Calculated properties

Task: estimate the ωB97M-V/SMD//B3LYP-D4 with no outer waters result for aqueous [Fe(C10H12N2O8)]²⁻ (distorted octahedral, quintet, ligand bound by 2 amine N and 4 carboxyl O; ligand, in any protonation state: ethylenediaminetetraacetate).
Answer: q_IAO(Fe) 1.37 e, intrinsic atomic orbital charge on the ethylenediaminetetraacetate ligand -3.37 e and spin population on Fe 3.75